DFT results

At the r2SCAN level, Gd₃NiAlS₇ (P6₃, No. 173) (evaluated at temperature T = 600 K) shows a frequency below which heat is carried (50%) of 35 cm-1 and a frequency below which heat is carried (90%) of 82 cm-1.
According to HSE06 with spin–orbit coupling, Ag₂CdSiSe₂S₂ (Fmm2, No. 42) has a undoped Seebeck coefficient (a, 900 K) of -248 μV/K, a undoped Seebeck coefficient (b, 900 K) of -749 μV/K and a undoped Seebeck coefficient (c, 900 K) of -880 μV/K.